First-principles data

Nb₂Te₃O₁₁ [P2₁2₁2, orthorhombic] by DFT (r2SCAN) → maximum clamped-ion Pockels coefficient 0.13 pm/V
Sr₄Al₆CrO₁₆ [I-4m2, tetragonal] by DFT (r2SCAN) → maximum clamped-ion Pockels coefficient 0.58 pm/V
ZnSO4 [F-43m] by DFT (r2SCAN) → maximum clamped-ion Pockels coefficient 0.06 pm/V, refractive index n 1.412 [lab value: ZnSO4 (zincosite): refractive index 1.669 (at 589 nm, single value)]
SrTa₂V₂O₁₁ [Cm, monoclinic] by DFT (r2SCAN) → maximum clamped-ion Pockels coefficient 0.88 pm/V